Compound, System, Functional, Mean bond length ⟨d(Sr–N)⟩ [Å], Mean bond length ⟨d(Sr–C)⟩ [Å], Closest intermolecular N···H contact [Å], Closest intermolecular C···H contact [Å], Shortest H···H contact between neighboring molecules [Å]
solid Sr2(C9H19N4)4 (C9H19N4 has SMILES CC(=CC(C)=NN(C)C)[N-]N(C)C), "molecular crystal, space group P21/c, 2 formula units per primitive cell", rev-vdW-DF2, 2.636, 3.137, 2.57, 2.72, 2.20